1. Zn$_4$HgTe$_5$ (R3m): r²SCAN electron effective mass m* 0.08 m_0
2. TiCd$_2$Se$_2$S$_2$ (Fmm2): r²SCAN electron effective mass m* 0.67 m_0
3. BiScSe$_2$Cl$_2$ (Cm): r²SCAN+D3(BJ)-ATM electron effective mass m* 0.76 m_0
4. FeKCsGeTe$_4$ (I222): HSE electron effective mass m* 0.52 m_0
5. ZnAuCsTe$_2$ (Cmme): GGA-PBEsol (remark: doubtful) electron effective mass m* 0.26 m_0
6. tetragonal BeCdGeS4 (I-4): GGA-PBEsol electron effective mass m* 0.24 m_0
7. TlSb$_2$O$_4$Br (P4/mmm): DFT-LDA electron effective mass m* 0.24 m_0
8. Al$_3$Hg$_3$Sb$_3$SO$_2$ (Cm): r²SCAN electron effective mass m* 0.25 m_0